According to the Bethe-Salpeter equation (on r²SCAN's bands), tetragonal zircon bismuth vanadate has a lowest singlet exciton binding energy from the Bethe–Salpeter equation of 0.425 eV, an energy separation from S1 to the first bright excitonic state of 0.000 meV, a total oscillator strength per unit volume of the lowest-energy bright exciton of 2.34 per nm³ and a ΔEST of 91.4 meV.
At the the Bethe-Salpeter equation (on r²SCAN's bands) level, K2MgBr4 [I4/mmm, no. 139] shows a lowest singlet exciton binding energy from the Bethe–Salpeter equation of 0.773 eV, an energy separation from S1 to the first bright excitonic state of 0.000 meV, an energy of the first non-dark singlet exciton relative to the lowest singlet of 0.000 meV, a total oscillator strength per unit volume of the lowest-energy bright exciton of 3.39 per nm³, a lowest bright exciton oscillator strength for optimally polarised light of 5.1 per nm³ and a ΔEST of 139.0 meV.
At the the Bethe-Salpeter equation (on r²SCAN's bands) level, CsSb4O6Cl [P6/mmm, no. 191] shows a lowest singlet exciton binding energy from the Bethe–Salpeter equation of 0.762 eV, an energy separation from S1 to the first bright excitonic state of 173 meV, an energy of the first non-dark singlet exciton relative to the lowest singlet of 173 meV, a total oscillator strength per unit volume of the lowest-energy bright exciton of 5.04 per nm³, a lowest bright exciton oscillator strength for optimally polarised light of 7.6 per nm³ and a ΔEST of 618.3 meV.
At the the Bethe-Salpeter equation (on r²SCAN's bands) level, NaLuO2 [R-3m, no. 166] shows a lowest singlet exciton binding energy from the Bethe–Salpeter equation of 0.632 eV.
According to the Bethe-Salpeter equation (on r²SCAN's bands), strontium germanate [P-1, no. 2] (gap: G0W0) has a lowest singlet exciton binding energy from the Bethe–Salpeter equation of 0.865 eV.
According to the Bethe-Salpeter equation (on r²SCAN's bands), Na3VOS3 [R3m, no. 160] (gap: G0W0) has a lowest singlet exciton binding energy from the Bethe–Salpeter equation of 0.485 eV, an energy separation from S1 to the first bright excitonic state of 0.000 meV, an energy of the first non-dark singlet exciton relative to the lowest singlet of 0.000 meV, a total oscillator strength per unit volume of the lowest-energy bright exciton of 0.85 per nm³, a lowest bright exciton oscillator strength for optimally polarised light of 1.3 per nm³ and a ΔEST of 184.6 meV.
At the the Bethe-Salpeter equation (on r²SCAN's bands) level, ZrSF2 [C2/m, no. 12] shows a lowest singlet exciton binding energy from the Bethe–Salpeter equation of 0.879 eV, an energy separation from S1 to the first bright excitonic state of 59 meV, an energy of the first non-dark singlet exciton relative to the lowest singlet of 59 meV, a total oscillator strength per unit volume of the lowest-energy bright exciton of 0.60 per nm³, a lowest bright exciton oscillator strength for optimally polarised light of 1.8 per nm³ and a ΔEST of 91.9 meV.
According to the Bethe-Salpeter equation (on r²SCAN's bands), SrZnCl4 [I41/a, no. 88] has a lowest singlet exciton binding energy from the Bethe–Salpeter equation of 0.922 eV, an energy separation from S1 to the first bright excitonic state of 0.000 meV, a total oscillator strength per unit volume of the lowest-energy bright exciton of 3.58 per nm³, a lowest bright exciton oscillator strength for optimally polarised light of 5.4 per nm³ and a ΔEST of 415.5 meV.
According to the Bethe-Salpeter equation (on r²SCAN's bands), KBH4 [P3m1] has a lowest singlet exciton binding energy from the Bethe–Salpeter equation of 1.505 eV, an energy separation from S1 to the first bright excitonic state of 0.000 meV, a total oscillator strength per unit volume of the lowest-energy bright exciton of 11.63 per nm³, a lowest bright exciton oscillator strength for optimally polarised light of 17.4 per nm³ and a ΔEST of 494.5 meV.
At the the Bethe-Salpeter equation (on r²SCAN's bands) level, strontium hydride fluoride [Pnma, no. 62] shows a lowest singlet exciton binding energy from the Bethe–Salpeter equation of 1.226 eV, an energy separation from S1 to the first bright excitonic state of 63 meV, an energy of the first non-dark singlet exciton relative to the lowest singlet of 63 meV, a total oscillator strength per unit volume of the lowest-energy bright exciton of 6.49 per nm³, a lowest bright exciton oscillator strength for optimally polarised light of 19.5 per nm³ and a ΔEST of 552.1 meV.
At the the Bethe-Salpeter equation (on r²SCAN's bands) level, spinel zinc gallate (gap: G0W0) shows a lowest singlet exciton binding energy from the Bethe–Salpeter equation of 0.249 eV, an energy separation from S1 to the first bright excitonic state of 0.000 meV and an energy of the first non-dark singlet exciton relative to the lowest singlet of 0.000 meV.
According to the Bethe-Salpeter equation (on r²SCAN's bands), Na2HSI [R3m, no. 160] has a lowest singlet exciton binding energy from the Bethe–Salpeter equation of 0.845 eV, an energy separation from S1 to the first bright excitonic state of 0.000 meV, a total oscillator strength per unit volume of the lowest-energy bright exciton of 0.13 per nm³, a lowest bright exciton oscillator strength for optimally polarised light of 0.2 per nm³ and a ΔEST of 825.6 meV.
At the the Bethe-Salpeter equation (on r²SCAN's bands) level, Ba2SrMoO6 [Fm-3m, no. 225] shows a lowest singlet exciton binding energy from the Bethe–Salpeter equation of 1.016 eV, an energy separation from S1 to the first bright excitonic state of 486 meV, a total oscillator strength per unit volume of the lowest-energy bright exciton of 0.90 per nm³ and a ΔEST of 326.4 meV.
According to the Bethe-Salpeter equation (on r²SCAN's bands), strontium dialuminate [C2/c, no. 15] (gap: G0W0) has a lowest singlet exciton binding energy from the Bethe–Salpeter equation of 0.714 eV, an energy separation from S1 to the first bright excitonic state of 0.000 meV, an energy of the first non-dark singlet exciton relative to the lowest singlet of 0.000 meV, a total oscillator strength per unit volume of the lowest-energy bright exciton of 0.27 per nm³, a lowest bright exciton oscillator strength for optimally polarised light of 0.8 per nm³ and a ΔEST of 55.9 meV.
At the the Bethe-Salpeter equation (on r²SCAN's bands) level, KLiO [Cmce, no. 64] shows a lowest singlet exciton binding energy from the Bethe–Salpeter equation of 0.744 eV, an energy separation from S1 to the first bright excitonic state of 0.000 meV, an energy of the first non-dark singlet exciton relative to the lowest singlet of 0.000 meV, a total oscillator strength per unit volume of the lowest-energy bright exciton of 0.57 per nm³, a lowest bright exciton oscillator strength for optimally polarised light of 1.7 per nm³ and a ΔEST of 74.2 meV.
At the the Bethe-Salpeter equation (on r²SCAN's bands) level, KSn2F5 [I4/mmm] shows a lowest singlet exciton binding energy from the Bethe–Salpeter equation of 0.705 eV, an energy separation from S1 to the first bright excitonic state of 0.000 meV, a total oscillator strength per unit volume of the lowest-energy bright exciton of 9.92 per nm³, a lowest bright exciton oscillator strength for optimally polarised light of 14.9 per nm³ and a ΔEST of 557.2 meV.
At the the Bethe-Salpeter equation (on r²SCAN's bands) level, Mg3ZnTa2O9 [P3c1, no. 158] (gap: G0W0) shows a lowest singlet exciton binding energy from the Bethe–Salpeter equation of 0.662 eV, an energy separation from S1 to the first bright excitonic state of 0.000 meV, an energy of the first non-dark singlet exciton relative to the lowest singlet of 0.000 meV, a total oscillator strength per unit volume of the lowest-energy bright exciton of 0.42 per nm³, a lowest bright exciton oscillator strength for optimally polarised light of 0.6 per nm³ and a ΔEST of 191.2 meV.
At the the Bethe-Salpeter equation (on r²SCAN's bands) level, Na2O [Fm-3m] shows a lowest singlet exciton binding energy from the Bethe–Salpeter equation of 0.687 eV, an energy separation from S1 to the first bright excitonic state of 0.000 meV, an energy of the first non-dark singlet exciton relative to the lowest singlet of 0.000 meV, a total oscillator strength per unit volume of the lowest-energy bright exciton of 4.39 per nm³, a lowest bright exciton oscillator strength for optimally polarised light of 4.4 per nm³ and a ΔEST of 103.0 meV.
At the the Bethe-Salpeter equation (on r²SCAN's bands) level, MgHgAsO4 [P-1] shows a lowest singlet exciton binding energy from the Bethe–Salpeter equation of 0.921 eV, an energy separation from S1 to the first bright excitonic state of 0.000 meV, an energy of the first non-dark singlet exciton relative to the lowest singlet of 0.000 meV, a total oscillator strength per unit volume of the lowest-energy bright exciton of 2.88 per nm³, a lowest bright exciton oscillator strength for optimally polarised light of 8.6 per nm³ and a ΔEST of 533.3 meV.
At the the Bethe-Salpeter equation (on r²SCAN's bands) level, ZrSn(BO3)2 [R-3] (gap: G0W0) shows a lowest singlet exciton binding energy from the Bethe–Salpeter equation of 0.630 eV, an energy separation from S1 to the first bright excitonic state of 0.000 meV, a total oscillator strength per unit volume of the lowest-energy bright exciton of 3.45 per nm³, a lowest bright exciton oscillator strength for optimally polarised light of 5.2 per nm³ and a ΔEST of 409.1 meV.
According to the Bethe-Salpeter equation (on r²SCAN's bands), KNaH2 [R-3m] has a lowest singlet exciton binding energy from the Bethe–Salpeter equation of 1.106 eV, an energy separation from S1 to the first bright excitonic state of 0.000 meV, a total oscillator strength per unit volume of the lowest-energy bright exciton of 11.23 per nm³, a lowest bright exciton oscillator strength for optimally polarised light of 16.8 per nm³ and a ΔEST of 387.0 meV.
At the the Bethe-Salpeter equation (on r²SCAN's bands) level, Sr2CaCl6 [P-62m, no. 189] shows a lowest singlet exciton binding energy from the Bethe–Salpeter equation of 0.638 eV, an energy separation from S1 to the first bright excitonic state of 0.000 meV, a total oscillator strength per unit volume of the lowest-energy bright exciton of 0.37 per nm³, a lowest bright exciton oscillator strength for optimally polarised light of 0.6 per nm³ and a ΔEST of 36.9 meV.
At the the Bethe-Salpeter equation (on r²SCAN's bands) level, Cs2CaGeCl6 [Fm-3m, no. 225] shows a lowest singlet exciton binding energy from the Bethe–Salpeter equation of 0.765 eV, an energy separation from S1 to the first bright excitonic state of 0.000 meV, a total oscillator strength per unit volume of the lowest-energy bright exciton of 5.69 per nm³ and a ΔEST of 1072.2 meV.
At the the Bethe-Salpeter equation (on r²SCAN's bands) level, Na3SnS3 [R-3] shows a lowest singlet exciton binding energy from the Bethe–Salpeter equation of 0.493 eV, an energy separation from S1 to the first bright excitonic state of 0.000 meV, a total oscillator strength per unit volume of the lowest-energy bright exciton of 1.16 per nm³, a lowest bright exciton oscillator strength for optimally polarised light of 3.5 per nm³ and a ΔEST of 385.8 meV.
At the the Bethe-Salpeter equation (on r²SCAN's bands) level, TeF5 [P1, no. 1] shows a lowest singlet exciton binding energy from the Bethe–Salpeter equation of 2.299 eV, an energy separation from S1 to the first bright excitonic state of 210 meV, a total oscillator strength per unit volume of the lowest-energy bright exciton of 0.48 per nm³, a lowest bright exciton oscillator strength for optimally polarised light of 1.5 per nm³ and a ΔEST of 1030.8 meV.
According to the Bethe-Salpeter equation (on r²SCAN's bands), alpha-GaAsO4 [P3121] (gap: G0W0) has a lowest singlet exciton binding energy from the Bethe–Salpeter equation of 0.909 eV, an energy separation from S1 to the first bright excitonic state of 490 meV, an energy of the first non-dark singlet exciton relative to the lowest singlet of 0.000 meV, a total oscillator strength per unit volume of the lowest-energy bright exciton of 0.78 per nm³, a lowest bright exciton oscillator strength for optimally polarised light of 2.4 per nm³ and a ΔEST of 343.8 meV.
At the the Bethe-Salpeter equation (on r²SCAN's bands) level, Mg2RuH6 [R-3, no. 148] (gap: HSE06) shows a lowest singlet exciton binding energy from the Bethe–Salpeter equation of 0.662 eV and a ΔEST of 183.1 meV.
At the the Bethe-Salpeter equation (on r²SCAN's bands) level, CuScCl4 [Cmcm, no. 63] shows a lowest singlet exciton binding energy from the Bethe–Salpeter equation of 0.589 eV, an energy separation from S1 to the first bright excitonic state of 129 meV, a total oscillator strength per unit volume of the lowest-energy bright exciton of 0.16 per nm³, a lowest bright exciton oscillator strength for optimally polarised light of 0.5 per nm³ and a ΔEST of 3.2 meV.
At the the Bethe-Salpeter equation (on r²SCAN's bands) level, Cs3H(SH)2 [C2/m, no. 12] shows a lowest singlet exciton binding energy from the Bethe–Salpeter equation of 0.899 eV, an energy separation from S1 to the first bright excitonic state of 0.000 meV, an energy of the first non-dark singlet exciton relative to the lowest singlet of 0.000 meV, a total oscillator strength per unit volume of the lowest-energy bright exciton of 3.10 per nm³, a lowest bright exciton oscillator strength for optimally polarised light of 9.3 per nm³ and a ΔEST of 494.4 meV.
At the the Bethe-Salpeter equation (on r²SCAN's bands) level, high-temperature Li3InBr6 shows a lowest singlet exciton binding energy from the Bethe–Salpeter equation of 0.968 eV, an energy separation from S1 to the first bright excitonic state of 80 meV, an energy of the first non-dark singlet exciton relative to the lowest singlet of 80 meV, a total oscillator strength per unit volume of the lowest-energy bright exciton of 0.29 per nm³, a lowest bright exciton oscillator strength for optimally polarised light of 0.9 per nm³ and a ΔEST of 235.4 meV.
According to the Bethe-Salpeter equation (on r²SCAN's bands), Ba4SnS4F4 [I-42m, no. 121] (gap: HSE06) has a lowest singlet exciton binding energy from the Bethe–Salpeter equation of 1.282 eV, an energy separation from S1 to the first bright excitonic state of 291 meV, an energy of the first non-dark singlet exciton relative to the lowest singlet of 291 meV and a ΔEST of 303.9 meV.
According to the Bethe-Salpeter equation (on r²SCAN's bands), AcHO [F-43m, no. 216] has a lowest singlet exciton binding energy from the Bethe–Salpeter equation of 0.683 eV, an energy separation from S1 to the first bright excitonic state of 0.000 meV, a total oscillator strength per unit volume of the lowest-energy bright exciton of 6.61 per nm³, a lowest bright exciton oscillator strength for optimally polarised light of 6.6 per nm³ and a ΔEST of 210.2 meV.